ScY2Ga2N5 (R3m) (fixed ScIn2Ga2N5 cell) was studied in DFT (r2SCAN), where its minimum optical phonon frequency ω_min at the Γ point (imaginary modes negative) equals -43.01 cm-1.
K2AuH5 (I4mm) was studied in PET-OMat-S (machine-learned potential), where its formation energy per atom equals -0.18 eV per atom.
Within optB88-vdW, MgZr2Rh (P4mm) (P = 6 GPa) is found to have a near-Fermi-level density of states (DOS, window half-width ≈ 0.2 eV) of 0.487 states/eV per atom and a Fermi-surface average of vF of 4.106 10⁵ m/s.
Within LDA+SOC, LiYSTe (P3m1) is found to have a volume of 24.9 Å³/atom.
Within SCAN, ordered Sn0.25Ge0.75 (Cm) is found to have a near-Fermi-level density of states (DOS, window half-width ≈ 0.4 eV) of 0.049 states/eV per atom.
Within r2SCAN+D3(BJ)-ATM+SOC, ordered PtS1.25Se0.75 (Pm) is found to have a volume of 20.1 Å³/atom.
Within LDA+SOC, RuZn2Ge (P6_3/mmc) is found to have a near-Fermi-level density of states (DOS, window half-width ≈ 0.2 eV) of 0.487 states/eV per atom.
Within r2SCAN+SOC, NbW2RuC4 (Cmm2) is found to have a volume of 10.5 Å³/atom.
Measurements on unstrained NbN (fcc, Fm-3m) find a density of 8.47 g/cm³. Within DFT (r2SCAN), niobium nitride (I4_1md) (biaxially strained by -2.4% in the (001) plane) is found to have an a-axis lattice constant of 2.835 Å, a cell parameter along the c axis of 10.42 Å, a crystallographic density Dx of 8.477 g/cm^3, a mean nearest-neighbor separation of 2.181 Å, a minimum first-shell distance around Nb of 2.181 Å and a longest Nb bond length in the first coordination shell of 2.249 Å.
LiAlSn2O6 (R3) was studied in hybrid DFT (HSE06), where its calculated minimum direct band gap equals 4.365 eV.
MgHgZn3S5 (R3m) was studied in hybrid DFT (HSE06), where its calculated band gap equals 2.01 eV.
Within HSE06+BSE, Sr2ZnO2Br2 (C2/m) is found to have a refractive index at 589 nm including excitonic effects of 2.055.